crystal, symmetry, system, functional, cell volume per atom [Å3/atom]
orthorhombic InN4Sc2Y, Cmmm, "(001) biaxial strain, ε = -0.5%", DFT-r2SCAN, 12.5